Relaxed structures from a DFT study of these cases:
- N on Si's site with added H near the interface of nitrided SiO2 on 4H-SiC(11-20)
- N on Si's site near the interface of nitrided SiO2 on 4H-SiC(11-20)

They can include metastable forms and reference structures, such as a clean host or a free molecule. Learned potentials proposed many of the starting structures, and made any amorphous part.

A periodic cell (C68H4N13O60Si106, net moment 1 μB), relaxed in r2SCAN:
251
Lattice="10.6618 0 0 0 10.0772 0 0.2082 1.0451 27.3764" pbc="T T T"
Si 2.625 0.177 0.595
C 2.715 2.139 0.559
Si 0.939 2.89 0.635
Si 8.007 0.411 0.725
Si 9.941 5.394 0.685
Si 6.188 7.825 0.709
C 6.293 9.7 0.698
Si 6.259 2.864 0.785
Si 4.577 5.296 0.778
Si 0.925 7.849 0.771
N 0.995 9.613 0.848
N 7.844 2.161 0.911
N 6.202 4.616 0.901
N 0.866 4.652 0.856
N 4.613 7.048 0.903
N 9.998 7.145 0.901
C 0.031 2.138 2.133
C 8.923 4.678 2.129
C 3.607 9.67 2.125
Si 0.065 0.248 2.169
Si 5.365 0.275 2.196
C 5.337 2.158 2.247
Si 3.572 2.755 2.201
Si 8.902 2.788 2.179
C 3.572 4.652 2.22
Si 1.808 5.283 2.206
Si 7.153 5.296 2.202
C 1.862 7.164 2.221
C 7.193 7.183 2.151
Si 3.634 7.764 2.205
Si 8.968 7.809 2.184
C 8.951 9.711 2.157
Si 2.707 0.231 3.708
Si 8.058 0.26 3.735
C 2.683 2.13 3.727
Si 0.907 2.763 3.724
Si 9.809 5.295 3.734
Si 6.285 7.812 3.729
C 0.926 9.698 3.739
C 6.274 9.704 3.725
C 8.053 2.163 3.754
Si 6.26 2.78 3.766
C 0.923 4.656 3.752
C 6.274 4.674 3.766
Si 4.482 5.287 3.764
C 4.503 7.188 3.763
C 9.816 7.196 3.756
Si 0.943 7.805 3.756
Si 0.048 0.251 5.283
Si 5.381 0.255 5.267
C 10.701 2.145 5.278
C 5.371 2.151 5.293
Si 3.588 2.765 5.276
Si 8.927 2.774 5.295
C 3.592 4.654 5.293
C 8.927 4.665 5.284
Si 1.813 5.285 5.29
Si 7.151 5.299 5.3
C 1.824 7.183 5.29
C 7.159 7.193 5.272
Si 3.603 7.81 5.285
Si 8.933 7.812 5.295
C 3.601 9.7 5.26
C 8.932 9.701 5.281
C 2.707 2.147 6.822
C 8.038 2.15 6.837
Si 0.929 2.768 6.821
Si 6.261 2.782 6.829
C 0.929 4.655 6.83
C 6.264 4.669 6.844
Si 4.484 5.292 6.83
Si 9.817 5.292 6.832
C 4.482 7.188 6.821
C 9.817 7.186 6.839
Si 0.93 7.808 6.824
Si 6.259 7.817 6.806
C 0.933 9.697 6.826
C 6.262 9.707 6.805
Si 2.708 10.331 6.809
Si 8.042 10.332 6.822
C 7.152 7.194 8.327
Si 5.376 10.348 8.336
C 10.704 2.141 8.364
C 5.376 2.172 8.366
Si 3.594 2.777 8.367
Si 8.928 2.768 8.377
C 3.597 4.663 8.369
C 8.928 4.657 8.377
Si 1.814 5.287 8.368
Si 7.158 5.31 8.383
C 1.804 7.183 8.36
Si 3.591 7.814 8.352
Si 8.919 7.805 8.379
C 3.597 9.706 8.35
C 8.932 9.695 8.364
Si 10.706 10.324 8.371
C 2.703 2.149 9.914
C 8.042 2.142 9.924
Si 0.921 2.759 9.91
Si 6.273 2.796 9.913
C 0.927 4.648 9.91
Si 4.5 5.301 9.897
Si 9.8 5.274 9.931
C 4.499 7.189 9.871
Si 0.917 7.794 9.907
Si 6.251 7.847 9.861
C 0.931 9.685 9.92
C 6.27 9.72 9.853
Si 2.705 10.328 9.897
Si 8.05 10.319 9.904
C 6.289 4.716 9.956
C 9.761 7.165 9.951
C 5.379 2.144 11.418
C 3.643 4.671 11.441
Si 1.854 5.262 11.429
C 1.874 7.167 11.382
Si 3.636 7.814 11.396
C 3.601 9.703 11.426
C 8.94 9.673 11.446
Si 5.378 10.332 11.366
C 10.701 2.121 11.452
Si 8.907 2.726 11.488
Si 3.599 2.772 11.455
C 8.918 4.647 11.495
Si 10.717 10.295 11.48
Si 7.139 5.322 11.583
Si 8.941 7.796 11.567
N 6.03 8 12.43
C 7.252 7.163 12.502
C 4.708 7.278 12.901
C 6.236 9.533 12.852
C 2.689 2.128 13.036
Si 0.913 2.69 13.016
Si 6.253 2.697 12.987
C 0.982 4.589 12.982
Si 9.904 5.241 12.986
Si 4.559 5.301 12.987
C 10.036 7.127 12.983
Si 1.094 7.765 12.957
Si 8.047 10.186 13.006
Si 2.725 10.323 12.993
C 8.002 2.032 13.056
C 6.274 4.551 13.067
C 0.981 9.649 13.069
N 7.543 6.921 13.953
N 2.183 7.058 14.163
N 10.599 1.938 14.318
N 5.244 2.041 14.251
N 3.568 4.61 14.301
N 9.03 9.496 14.335
Si 5.359 10.349 14.342
Si 1.956 5.345 14.396
Si 7.312 5.262 14.447
Si 9.03 7.734 14.404
Si 3.734 7.811 14.437
Si 9.015 2.671 14.547
Si 3.687 2.841 14.455
C 3.66 9.654 14.472
C 9.061 4.555 14.56
Si 10.619 10.268 14.551
H 3.161 9.988 15.39
O 6.387 10.006 15.535
O 0.973 5.181 15.713
H 8.444 2.173 15.818
O 6.553 5.016 15.847
O 9.6 7.025 15.775
Si 10.015 5.424 15.922
O 4.319 7.318 15.875
O 3.166 2.521 15.981
O 0.455 9.844 16.075
O 4.205 4.669 17.113
Si 6.441 9.997 17.125
Si 5.783 5.056 17.247
Si 3.373 3.311 17.399
O 9.6 4.968 17.417
Si 4.685 7.597 17.425
O 5.183 9.122 17.631
O 7.819 9.329 17.573
O 6.455 1.417 17.682
Si 0.554 9.959 17.706
O 5.86 6.558 17.827
O 0.411 1.439 18.093
O 1.942 3.561 18.083
O 6.449 3.981 18.244
O 1.985 9.451 18.265
O 3.432 7.345 18.411
O 4.262 2.475 18.475
O 10.115 9.127 18.573
Si 5.872 2.534 18.669
Si 0.985 2.632 19.006
Si 9.912 4.98 19.001
Si 8.557 9.251 19.001
O 0.459 6.021 19.311
Si 2.768 8.503 19.323
O 10.374 3.506 19.479
O 7.912 7.983 19.764
O 8.647 5.455 19.906
O 8.293 10.548 19.946
O 3.973 9.287 20.058
O 6.332 2.271 20.177
O 1.855 2.1 20.256
O 1.807 7.895 20.48
Si 0.68 6.776 20.732
Si 8.451 6.836 20.756
Si 7.229 1.171 20.954
O 9.916 7.387 21.217
Si 4.581 9.754 21.476
O 6.167 10.121 21.462
Si 2.37 1.805 21.745
O 3.765 1.013 21.849
O 1.054 5.707 21.897
O 7.476 6.612 22.017
O 8.069 1.954 22.102
O 1.186 0.955 22.467
O 4.313 8.561 22.534
O 2.659 3.147 22.614
O 9.692 4.113 22.632
O 7.012 4.208 22.923
Si 8.338 3.269 23.021
Si 0.192 5.149 23.156
Si 6.851 5.785 23.281
O 5.315 6.293 23.552
Si 4.946 7.868 23.844
O 10.193 6.359 23.973
O 6.398 8.522 24.057
Si 1.032 10.832 24.066
Si 2.328 3.38 24.183
O 1.214 4.531 24.234
O 10.144 10.713 24.44
O 1.917 9.574 24.519
O 8.595 2.781 24.552
O 7.703 5.972 24.655
O 1.662 2.048 24.812
O 8.89 8.253 25.045
O 7.567 10.519 25.005
O 3.609 3.744 25.082
Si 9.105 6.653 25.111
O 4.012 8.213 25.137
Si 8.9 1.331 25.188
Si 7.436 8.931 25.196
Si 2.853 9.166 25.772
Si 4.039 3.999 26.616
O 9.534 6.124 26.58
O 6.908 8.405 26.623
O 3.389 10.49 26.613
O 9.163 1.327 26.777
O 5.592 3.483 26.831
H 0.403 3.625 26.777
O 4.105 5.628 26.843
O 1.883 8.37 26.797
H 5.963 11.092 27.182

A periodic cell (C68H4N13O60Si106, charge +1), relaxed in r2SCAN:
251
Lattice="10.6618 0 0 0 10.0772 0 0.2082 1.0451 27.3764" pbc="T T T"
Si 2.63 0.175 0.6
C 2.721 2.135 0.567
Si 0.946 2.885 0.637
Si 8.014 0.405 0.728
Si 9.947 5.391 0.683
Si 6.194 7.82 0.717
C 6.3 9.694 0.708
Si 6.264 2.858 0.785
Si 4.584 5.291 0.781
Si 0.931 7.847 0.774
N 7.849 2.155 0.916
N 0.871 4.647 0.86
N 6.208 4.61 0.907
N 4.621 7.042 0.917
N 10.005 7.14 0.91
N 1.001 9.61 0.859
C 0.038 2.132 2.139
C 8.93 4.672 2.131
C 3.614 9.663 2.135
Si 0.07 0.243 2.173
Si 5.372 0.268 2.203
Si 3.579 2.749 2.204
Si 8.908 2.782 2.178
C 3.578 4.646 2.227
Si 1.815 5.277 2.206
Si 7.161 5.289 2.203
C 1.869 7.158 2.228
C 7.199 7.176 2.166
Si 3.641 7.758 2.212
Si 8.975 7.803 2.186
C 8.958 9.704 2.164
C 5.344 2.151 2.252
Si 2.715 0.222 3.712
Si 8.065 0.252 3.736
C 2.69 2.122 3.734
Si 0.915 2.756 3.724
Si 9.817 5.286 3.729
Si 6.292 7.802 3.742
C 0.934 9.69 3.748
C 6.282 9.694 3.737
C 8.06 2.154 3.758
Si 6.268 2.771 3.766
C 0.93 4.648 3.756
C 6.28 4.665 3.77
Si 4.489 5.278 3.765
C 4.512 7.179 3.776
C 9.824 7.187 3.762
Si 0.952 7.797 3.758
Si 0.056 0.243 5.284
Si 5.39 0.241 5.273
C 0.046 2.136 5.284
C 5.378 2.137 5.299
Si 3.596 2.754 5.277
Si 8.935 2.764 5.29
C 3.599 4.644 5.299
C 8.934 4.654 5.283
Si 1.821 5.276 5.288
Si 7.16 5.286 5.297
C 1.835 7.173 5.299
C 7.168 7.18 5.3
Si 3.614 7.8 5.293
Si 8.943 7.803 5.293
C 3.609 9.689 5.273
C 8.941 9.691 5.285
C 2.712 2.136 6.83
C 8.044 2.139 6.837
Si 0.936 2.759 6.819
Si 6.267 2.765 6.827
C 0.936 4.647 6.833
C 6.27 4.654 6.842
Si 4.49 5.279 6.829
Si 9.825 5.281 6.82
C 4.496 7.175 6.841
C 9.827 7.176 6.838
Si 0.942 7.8 6.824
Si 6.272 7.801 6.833
C 0.942 9.688 6.835
C 6.274 9.688 6.822
Si 2.716 10.321 6.813
Si 8.051 10.322 6.818
Si 5.38 10.325 8.343
C 5.376 2.142 8.367
C 10.712 2.134 8.369
Si 3.599 2.762 8.368
Si 8.935 2.757 8.366
C 8.935 4.646 8.369
C 3.6 4.65 8.371
Si 1.821 5.279 8.363
Si 7.162 5.277 8.371
C 1.824 7.175 8.367
C 7.169 7.171 8.398
Si 3.6 7.804 8.361
Si 8.943 7.799 8.368
C 3.604 9.692 8.366
C 8.942 9.686 8.365
Si 10.718 10.319 8.371
C 2.709 2.138 9.926
C 8.041 2.133 9.914
Si 0.928 2.756 9.908
Si 6.266 2.753 9.897
C 0.933 4.646 9.909
C 6.269 4.655 9.917
Si 4.492 5.28 9.895
Si 9.815 5.268 9.906
C 4.503 7.178 9.9
C 9.812 7.166 9.922
Si 0.953 7.796 9.903
Si 6.257 7.817 9.906
C 0.945 9.685 9.931
C 6.277 9.689 9.875
Si 2.718 10.319 9.906
Si 8.058 10.318 9.892
C 5.386 2.111 11.437
C 3.625 4.662 11.445
Si 1.836 5.264 11.434
C 1.875 7.174 11.423
Si 3.663 7.813 11.435
C 8.951 9.689 11.436
Si 5.391 10.277 11.397
C 10.7 2.133 11.454
Si 8.911 2.737 11.462
Si 3.592 2.755 11.467
C 8.91 4.647 11.458
Si 7.129 5.273 11.465
Si 8.966 7.813 11.462
C 3.607 9.693 11.46
Si 10.729 10.313 11.48
C 7.09 7.234 11.558
N 6.349 7.76 12.894
C 6.311 9.512 12.924
C 7.996 2.083 13.036
Si 0.889 2.722 13.024
Si 6.248 2.729 12.98
C 0.937 4.625 12.986
C 6.254 4.619 13.009
Si 4.511 5.28 12.994
Si 9.846 5.281 12.964
C 4.753 7.221 12.999
C 9.911 7.174 12.977
Si 1.037 7.797 12.976
Si 2.716 10.334 13.018
Si 8.082 10.256 12.991
C 2.67 2.139 13.054
C 0.961 9.68 13.092
N 7.19 7.223 14.074
N 2.16 7.09 14.163
N 10.559 2.012 14.334
N 5.244 2.073 14.251
N 3.521 4.619 14.312
N 9.009 9.592 14.337
Si 1.905 5.377 14.406
Si 7.186 5.406 14.405
Si 8.872 7.857 14.368
Si 5.368 10.379 14.386
Si 8.962 2.757 14.538
Si 3.664 2.851 14.477
C 8.953 4.678 14.521
Si 3.71 7.828 14.49
C 3.667 9.673 14.491
Si 10.604 10.335 14.579
H 3.172 10.011 15.411
O 6.391 10.046 15.57
O 0.866 5.292 15.688
O 9.398 7.102 15.724
H 8.381 2.278 15.809
O 6.444 5.063 15.786
Si 9.905 5.526 15.903
O 4.261 7.323 15.919
O 3.171 2.522 16.003
O 0.436 9.881 16.084
O 4.166 4.693 17.119
Si 5.744 5.08 17.233
Si 6.425 10.012 17.166
Si 3.354 3.328 17.426
O 9.52 5.072 17.399
Si 4.66 7.61 17.465
O 5.156 9.136 17.636
O 7.803 9.344 17.597
O 6.424 1.43 17.713
Si 0.538 9.978 17.728
O 5.847 6.572 17.829
O 0.391 1.456 18.102
O 1.909 3.58 18.067
O 6.445 3.995 18.188
O 1.97 9.456 18.265
O 3.413 7.349 18.449
O 4.249 2.518 18.511
O 10.097 9.141 18.581
Si 5.863 2.57 18.687
Si 0.943 2.669 19.005
Si 9.862 5.032 18.986
Si 8.543 9.279 19.029
O 0.423 6.053 19.306
Si 2.743 8.518 19.347
O 10.314 3.543 19.418
O 7.885 8.021 19.795
O 8.605 5.492 19.904
O 8.287 10.59 19.951
O 3.953 9.305 20.063
O 6.351 2.337 20.188
O 1.805 2.161 20.267
O 1.776 7.915 20.494
Si 0.652 6.79 20.739
Si 8.423 6.863 20.777
Si 7.223 1.212 20.965
O 9.893 7.405 21.228
O 6.149 10.163 21.444
Si 4.566 9.788 21.477
Si 2.347 1.839 21.745
O 3.746 1.052 21.819
O 1.032 5.711 21.89
O 7.455 6.629 22.035
O 8.06 1.97 22.125
O 1.179 0.97 22.467
O 4.309 8.601 22.542
O 2.643 3.172 22.619
O 9.684 4.119 22.645
O 7.002 4.223 22.944
Si 8.328 3.284 23.046
Si 0.183 5.16 23.163
Si 6.835 5.799 23.3
O 5.3 6.314 23.559
Si 4.941 7.891 23.846
O 10.178 6.372 23.971
O 6.396 8.538 24.063
Si 1.022 10.846 24.066
Si 2.317 3.397 24.19
O 1.21 4.555 24.244
O 10.134 10.724 24.435
O 1.908 9.59 24.526
O 8.587 2.795 24.575
O 7.689 5.99 24.672
O 1.647 2.064 24.814
O 7.56 10.53 25.028
O 3.604 3.746 25.088
Si 9.098 6.665 25.116
O 4.009 8.228 25.14
O 8.89 8.265 25.057
Si 8.897 1.339 25.197
Si 7.434 8.94 25.205
Si 2.848 9.176 25.771
Si 4.043 3.997 26.618
O 9.537 6.127 26.582
O 6.909 8.4 26.632
O 3.391 10.495 26.619
O 9.175 1.323 26.786
O 5.594 3.478 26.836
H 0.406 3.619 26.783
O 1.887 8.373 26.801
O 4.109 5.625 26.85
H 5.969 11.084 27.193

A periodic cell (C68H4N13O60Si106, charge +2, net moment 1 μB), relaxed in r2SCAN:
251
Lattice="10.6618 0 0 0 10.0772 0 0.2082 1.0451 27.3764" pbc="T T T"
Si 2.635 0.174 0.579
C 2.723 2.133 0.557
Si 0.944 2.88 0.624
Si 8.02 0.404 0.713
Si 9.945 5.389 0.666
Si 6.199 7.819 0.701
C 6.303 9.693 0.701
Si 6.265 2.858 0.771
Si 4.585 5.291 0.766
Si 0.935 7.842 0.758
N 7.848 2.154 0.913
N 0.87 4.642 0.857
N 6.207 4.609 0.902
N 4.626 7.041 0.913
N 10.011 7.138 0.905
N 1.009 9.605 0.86
C 0.039 2.129 2.134
C 8.934 4.67 2.126
C 3.615 9.661 2.13
Si 0.074 0.241 2.165
Si 5.376 0.267 2.191
C 5.346 2.149 2.246
Si 3.574 2.746 2.189
Si 8.905 2.781 2.169
C 3.582 4.644 2.22
Si 1.813 5.275 2.196
Si 7.16 5.29 2.192
C 1.872 7.155 2.223
C 7.202 7.174 2.16
Si 3.644 7.757 2.199
Si 8.979 7.803 2.176
C 8.96 9.702 2.16
Si 2.72 0.22 3.705
Si 8.07 0.251 3.729
C 2.694 2.118 3.727
Si 0.91 2.753 3.717
Si 9.814 5.285 3.721
Si 6.298 7.801 3.734
C 0.937 9.685 3.747
C 6.282 9.691 3.731
C 8.062 2.152 3.753
Si 6.262 2.77 3.76
C 0.934 4.643 3.752
C 6.285 4.662 3.765
Si 4.486 5.276 3.758
C 4.514 7.175 3.771
C 9.827 7.183 3.757
Si 0.957 7.794 3.752
Si 0.06 0.239 5.283
Si 5.394 0.239 5.272
C 0.049 2.132 5.279
C 5.38 2.134 5.295
Si 3.591 2.751 5.274
Si 8.93 2.763 5.289
C 3.605 4.64 5.295
C 8.94 4.65 5.279
Si 1.818 5.273 5.287
Si 7.157 5.285 5.295
C 1.837 7.168 5.296
C 7.17 7.177 5.296
Si 3.619 7.798 5.29
Si 8.949 7.802 5.29
C 3.611 9.685 5.269
C 8.941 9.688 5.282
C 2.715 2.132 6.826
C 8.047 2.136 6.834
Si 0.933 2.756 6.822
Si 6.265 2.763 6.828
C 0.94 4.643 6.831
C 6.274 4.651 6.839
Si 4.489 5.276 6.83
Si 9.823 5.279 6.823
C 4.498 7.171 6.838
C 9.829 7.171 6.836
Si 0.946 7.797 6.827
Si 6.277 7.799 6.835
C 0.943 9.684 6.834
C 6.275 9.685 6.82
Si 2.72 10.317 6.817
Si 8.055 10.319 6.821
Si 5.383 10.322 8.348
C 5.379 2.138 8.364
C 10.714 2.13 8.368
Si 3.598 2.759 8.372
Si 8.935 2.755 8.371
C 3.603 4.647 8.369
C 8.938 4.643 8.367
Si 1.821 5.275 8.368
Si 7.162 5.274 8.376
C 1.826 7.17 8.366
C 7.17 7.168 8.397
Si 3.603 7.801 8.366
Si 8.946 7.797 8.373
C 3.606 9.689 8.365
C 8.944 9.683 8.364
Si 10.721 10.315 8.378
C 2.712 2.135 9.924
C 8.044 2.129 9.913
Si 0.929 2.753 9.914
Si 6.267 2.751 9.903
C 0.936 4.643 9.909
C 6.272 4.652 9.917
Si 4.493 5.277 9.901
Si 9.816 5.265 9.912
C 4.505 7.175 9.899
C 9.813 7.162 9.922
Si 0.955 7.793 9.909
Si 6.258 7.815 9.912
C 0.947 9.681 9.931
C 6.279 9.685 9.875
Si 2.72 10.316 9.914
Si 8.06 10.315 9.899
C 5.388 2.107 11.436
C 3.627 4.659 11.445
Si 1.838 5.261 11.44
C 1.877 7.171 11.423
Si 3.665 7.809 11.441
C 8.953 9.686 11.436
Si 5.393 10.273 11.403
C 10.703 2.129 11.454
Si 8.913 2.734 11.468
Si 3.594 2.751 11.474
C 8.912 4.644 11.458
Si 7.131 5.269 11.471
Si 8.968 7.81 11.469
C 3.609 9.69 11.46
Si 10.73 10.309 11.488
C 7.091 7.23 11.559
N 6.351 7.757 12.896
C 6.312 9.508 12.925
C 7.998 2.08 13.035
Si 0.892 2.719 13.029
Si 6.25 2.727 12.985
C 0.939 4.622 12.987
C 6.256 4.616 13.009
Si 4.513 5.277 13
Si 9.848 5.278 12.97
C 4.754 7.218 12.999
C 9.913 7.171 12.977
Si 1.039 7.795 12.981
Si 2.717 10.331 13.025
Si 8.083 10.253 12.997
C 2.672 2.136 13.054
C 0.963 9.677 13.091
N 7.192 7.218 14.069
N 5.245 2.069 14.248
N 2.163 7.086 14.16
N 10.56 2.008 14.332
N 3.522 4.615 14.311
N 9.011 9.589 14.335
Si 1.907 5.375 14.412
Si 7.187 5.402 14.412
Si 8.872 7.855 14.373
Si 5.37 10.376 14.393
Si 3.667 2.848 14.484
Si 8.965 2.755 14.543
C 8.954 4.675 14.523
Si 3.712 7.824 14.496
C 3.669 9.67 14.493
Si 10.606 10.331 14.585
H 3.174 10.006 15.415
O 6.398 10.044 15.57
O 0.866 5.289 15.688
O 9.399 7.099 15.723
H 8.381 2.269 15.809
O 6.443 5.057 15.787
Si 9.905 5.522 15.91
O 4.266 7.313 15.917
O 3.174 2.516 16.005
O 0.441 9.872 16.081
O 4.168 4.687 17.115
Si 5.745 5.074 17.239
Si 6.426 10.007 17.169
Si 3.355 3.325 17.431
O 9.518 5.065 17.4
Si 4.661 7.603 17.467
O 5.154 9.131 17.628
O 7.804 9.337 17.596
O 6.42 1.425 17.713
Si 0.54 9.973 17.73
O 5.849 6.567 17.829
O 0.388 1.453 18.09
O 1.906 3.576 18.062
O 6.447 3.989 18.189
O 1.973 9.454 18.263
O 3.41 7.342 18.443
O 4.249 2.516 18.515
O 10.099 9.133 18.578
Si 5.864 2.565 18.691
Si 0.94 2.662 18.998
Si 9.86 5.024 18.989
Si 8.546 9.272 19.029
O 0.422 6.046 19.304
Si 2.744 8.512 19.345
O 10.313 3.535 19.417
O 7.888 8.016 19.794
O 8.603 5.484 19.905
O 8.29 10.584 19.949
O 3.958 9.295 20.058
O 6.353 2.331 20.191
O 1.805 2.148 20.255
O 1.777 7.911 20.492
Si 0.655 6.784 20.736
Si 8.425 6.857 20.775
Si 7.226 1.203 20.963
O 9.895 7.394 21.231
O 6.152 10.154 21.444
Si 4.569 9.781 21.47
Si 2.348 1.829 21.731
O 3.747 1.043 21.815
O 1.038 5.703 21.886
O 7.457 6.623 22.036
O 8.061 1.956 22.13
O 1.179 0.964 22.459
O 4.308 8.597 22.54
O 2.641 3.165 22.607
O 9.685 4.112 22.641
O 7.003 4.212 22.946
Si 8.33 3.276 23.039
Si 0.186 5.151 23.154
Si 6.836 5.789 23.293
O 5.302 6.306 23.561
Si 4.947 7.884 23.835
O 10.186 6.362 23.97
O 6.4 8.535 24.058
Si 1.026 10.839 24.054
Si 2.316 3.387 24.174
O 1.208 4.542 24.242
O 10.141 10.713 24.437
O 1.91 9.581 24.519
O 8.593 2.79 24.574
O 7.688 5.984 24.671
O 1.657 2.052 24.81
O 7.566 10.525 25.041
O 3.603 3.74 25.076
Si 9.099 6.657 25.101
O 4.02 8.22 25.14
O 8.897 8.258 25.058
Si 8.905 1.334 25.188
Si 7.441 8.933 25.194
Si 2.856 9.167 25.753
Si 4.044 3.996 26.597
O 9.533 6.12 26.577
O 6.916 8.393 26.628
O 3.396 10.486 26.614
O 9.187 1.325 26.784
O 5.593 3.476 26.829
H 0.4 3.611 26.774
O 4.107 5.623 26.844
O 1.898 8.366 26.796
H 5.979 11.079 27.179
